First-principles data

Pd$_3$Ag$_4$ (C2/m, monoclinic) / r2SCAN / reflectance at a wavelength of 450 nm 54 % / reflectance at a wavelength of 550 nm 59 % / reflectance at a wavelength of 633 nm 62 % / reflectance at a wavelength of 650 nm 62 %
Mg$_4$In$_3$Bi$_4$ (Immm, orthorhombic) / r2SCAN+rVV10 / reflectance at a wavelength of 450 nm 62 % / reflectance at a wavelength of 550 nm 60 % / reflectance at a wavelength of 633 nm 61 % / reflectance at a wavelength of 650 nm 60 %
Ni$_5$GaB (P4/mmm, tetragonal) / r2SCAN / reflectance at a wavelength of 450 nm 60 % / reflectance at a wavelength of 550 nm 63 % / reflectance at a wavelength of 633 nm 64 % / reflectance at a wavelength of 650 nm 64 %
ZnP$_3$ (Pmmn, orthorhombic) / r2SCAN / reflectance at a wavelength of 450 nm 34 % / reflectance at a wavelength of 550 nm 28 % / reflectance at a wavelength of 633 nm 42 % / reflectance at a wavelength of 650 nm 44 %
CaPt$_5$Sb$_2$ (Immm, orthorhombic) / r2SCAN / reflectance at a wavelength of 450 nm 46 % / reflectance at a wavelength of 550 nm 55 % / reflectance at a wavelength of 633 nm 57 % / reflectance at a wavelength of 650 nm 57 %
PdPtSe4 (C2/m) / r2SCAN+rVV10 / reflectance at a wavelength of 450 nm 60 % / reflectance at a wavelength of 550 nm 57 % / reflectance at a wavelength of 633 nm 56 % / reflectance at a wavelength of 650 nm 56 %
Ni$_2$PdAl$_2$ (P4/mbm, tetragonal) / r2SCAN / reflectance at a wavelength of 450 nm 51 % / reflectance at a wavelength of 550 nm 50 % / reflectance at a wavelength of 633 nm 56 % / reflectance at a wavelength of 650 nm 58 %
MgRhSn (P-62m) / r2SCAN / reflectance at a wavelength of 450 nm 37 % / reflectance at a wavelength of 550 nm 51 % / reflectance at a wavelength of 633 nm 60 % / reflectance at a wavelength of 650 nm 60 %
Zr3Fe2Zn3 (P-62m) / r2SCAN / reflectance at a wavelength of 450 nm 57 % / reflectance at a wavelength of 550 nm 53 % / reflectance at a wavelength of 633 nm 59 % / reflectance at a wavelength of 650 nm 60 %
Mg$_2$Ir$_6$B (Fm$\bar{3}$m, cubic) / r2SCAN / reflectance at a wavelength of 450 nm 51 % / reflectance at a wavelength of 550 nm 66 % / reflectance at a wavelength of 633 nm 64 % / reflectance at a wavelength of 650 nm 64 %
Sc3Rh2PtGa3 (P-62m) / r2SCAN / reflectance at a wavelength of 450 nm 50 % / reflectance at a wavelength of 550 nm 50 % / reflectance at a wavelength of 633 nm 44 % / reflectance at a wavelength of 650 nm 44 %
TaCuGaAl (Pmmm, orthorhombic) / r2SCAN / reflectance at a wavelength of 450 nm 47 % / reflectance at a wavelength of 550 nm 47 % / reflectance at a wavelength of 633 nm 46 % / reflectance at a wavelength of 650 nm 47 %
BaLaAgSi3 (Fmmm) / r2SCAN / reflectance at a wavelength of 450 nm 43 % / reflectance at a wavelength of 550 nm 46 % / reflectance at a wavelength of 633 nm 40 % / reflectance at a wavelength of 650 nm 39 %
Hf$_2$TaIr (P4/mmm, tetragonal) / r2SCAN / reflectance at a wavelength of 450 nm 44 % / reflectance at a wavelength of 550 nm 53 % / reflectance at a wavelength of 633 nm 60 % / reflectance at a wavelength of 650 nm 62 %
Ba$_2$TlIn (Amm2, orthorhombic) / r2SCAN / reflectance at a wavelength of 450 nm 57 % / reflectance at a wavelength of 550 nm 57 % / reflectance at a wavelength of 633 nm 55 % / reflectance at a wavelength of 650 nm 54 %
Sm$_2$Mo$_2$C$_3$ (C2/m, monoclinic) / r2SCAN / reflectance at a wavelength of 450 nm 40 % / reflectance at a wavelength of 550 nm 42 % / reflectance at a wavelength of 633 nm 41 % / reflectance at a wavelength of 650 nm 42 %
AgGeS2 (Pmn21) / r2SCAN / reflectance at a wavelength of 450 nm 25 % / reflectance at a wavelength of 550 nm 27 % / reflectance at a wavelength of 633 nm 32 % / reflectance at a wavelength of 650 nm 33 %
Sr$_6$Sn$_2$Si (P$\bar{6}$2m, hexagonal) / r2SCAN / reflectance at a wavelength of 450 nm 37 % / reflectance at a wavelength of 550 nm 53 % / reflectance at a wavelength of 633 nm 51 % / reflectance at a wavelength of 650 nm 52 %
Sc$_4$AlSnN (Cmcm, orthorhombic) / r2SCAN / reflectance at a wavelength of 450 nm 44 % / reflectance at a wavelength of 550 nm 45 % / reflectance at a wavelength of 633 nm 46 % / reflectance at a wavelength of 650 nm 47 %
Ca4Pt3Bi8 (P-4m2) / r2SCAN+rVV10 / reflectance at a wavelength of 450 nm 46 % / reflectance at a wavelength of 550 nm 66 % / reflectance at a wavelength of 633 nm 73 % / reflectance at a wavelength of 650 nm 74 %
Sc$_2$Pt$_4$GaAl (P$\bar{3}$m1, trigonal) / r2SCAN / reflectance at a wavelength of 450 nm 45 % / reflectance at a wavelength of 550 nm 44 % / reflectance at a wavelength of 633 nm 49 % / reflectance at a wavelength of 650 nm 50 %
Sr$_2$CuGeSi$_2$ (Fmmm, orthorhombic) / r2SCAN / reflectance at a wavelength of 450 nm 45 % / reflectance at a wavelength of 550 nm 42 % / reflectance at a wavelength of 633 nm 39 % / reflectance at a wavelength of 650 nm 39 %
ScZn11Si (C2/m) / r2SCAN / reflectance at a wavelength of 450 nm 70 % / reflectance at a wavelength of 550 nm 70 % / reflectance at a wavelength of 633 nm 68 % / reflectance at a wavelength of 650 nm 68 %
Sc$_4$Pd$_2$Zn$_5$ (P2/m, monoclinic) / r2SCAN / reflectance at a wavelength of 450 nm 46 % / reflectance at a wavelength of 550 nm 54 % / reflectance at a wavelength of 633 nm 65 % / reflectance at a wavelength of 650 nm 66 %